DFT results

- InGaZnO4 (amorphous, quench rate = 270 K/ps), O atom (bonded to 1 Ga and 3 Zn; to 1 Ga and 2 Zn without the defect; 2.46 Å from the defect) at interstitial H (charge -1; as H on metal; nearest metals Zn at 1.7 Å, Zn at 1.7 Å, Zn at 2.4 Å, Zn at 2.5 Å and Zn at 3.0 Å): LAK on r2SCAN geometries (remark: such values missed their lab check; a learned potential made the glass; usually not the lowest form at this charge) C_Q (e²qQ/h) of ¹⁷O -3.45 MHz